## α-cristobalite SiO2(101) with 4.9 Q³ silanols/nm², C atom (in C12H15Hf; bonded to H, 2 C and Hf; one of 8 alike) of the adsorbed product of the step O-Hf(MeCp)2(OMe)* → O-HfH(MeCp)2* + H2C=O (earlier: Hf(MeCp)2Me(OMe) binds at O-H and loses Me as CH4), coverage 0.61 per nm²
PBEsol ΔSCF on r²SCAN+rVV10 geometries results
remark: its lab check passed, but had no case like this; the product may have lower forms
binding energy E_b of the carbon 1s level with respect to the vacuum level of the surface without adsorbates (calibrated to one measured line): 290.26 eV

## clean (0001) surface of ruthenium, C atom (bonded to O and 2 C, and to Ru of the surface; one of 2 alike) of intact adsorbed acetylacetone (enol), coverage 0.99 per nm²
r²SCAN ΔSCF on r²SCAN+rVV10 geometries results
remark: its lab check passed, but had no case like this
BE(C 1s) relative to the Fermi edge with single-line experimental calibration: 285.99 eV

## bare RuAl(110), C atom (bonded to N and 2 C; C-N 1.37 Å, C-C 1.41 to 1.45 Å) of intact adsorbed benzotriazole, coverage 1.00 per nm²
PBEsol ΔSCF on r²SCAN+rVV10 geometries results
remark: its lab check passed, but had no case like this
BE(C 1s) relative to the Fermi edge with single-line experimental calibration: 285.09 eV

## gaseous tetrakis(diethylamido)zirconium (Zr(NEt2)4), C atom (bonded to 2 H, N and C; one of 8 alike), isolated molecule
PBEsol ΔSCF on r²SCAN+rVV10 geometries results
remark: its lab check passed, but lacked some of these elements
binding energy E_b of the carbon 1s level with respect to the vacuum level on a scale anchored to one measured peak: 290.70 eV
E_B(C 1s) − E_B(C 1s of C bonded to 4 H in gas-phase CH4): -0.14 eV